Computed values

Within PET-OMat-S (machine-learned potential), Ga₄ZnPd₃Sr₂ (P-4m2, tetragonal) is found to have a mean atomic volume of 20.7 A^3/atom.
Within HSE06, Ga₃N₂P (Imm2, orthorhombic) is found to have a mean atomic volume of 13.9 A^3/atom.
Nb₂CSe₂ (P-3m1, trigonal) was studied in rVV10, where its mean atomic volume equals 17.9 A^3/atom.
Within SevenNet-l3i5 (machine-learned potential), BaMn2Bi2 (P21/m) (remark: not the ground state; doubtful: it relaxed to a cell whose proportions differ from the given one's by over 8%) is found to have a mean atomic volume of 29.4 A^3/atom.
Within HSE06, Cd₃SnS₄ (I-42m, tetragonal) is found to have a mean atomic volume of 27.5 A^3/atom.
ZrTiVSe6 (Cm) was studied in rVV10, where its mean atomic volume equals 23.8 A^3/atom.
FePTe (P2₁/c, monoclinic) was studied in MACE-MPA-0 (machine-learned potential), where its mean atomic volume equals 16.1 A^3/atom.
CsRbLi2Mo2O8 (P3) was studied in HSE06, where its mean atomic volume equals 19.1 A^3/atom.
AlCu₂LaMg (I-4m2, tetragonal) was studied in PET-OMat-S (machine-learned potential), where its mean atomic volume equals 20.0 A^3/atom.
Pt₃Pd₃Y₂Si (P1, triclinic) was studied in PET-MAD-S 1.6 (machine-learned potential), where its mean atomic volume equals 17.6 A^3/atom.
Within PET-OMat-S (machine-learned potential), ScSbTe₃ (Pnma, orthorhombic) is found to have a mean atomic volume of 33.7 A^3/atom.
Within PET-OMAD-S+D3(BJ) (machine-learned potential), CdCu₂GeS₃Te (Cm, monoclinic) is found to have a mean atomic volume of 20.5 A^3/atom.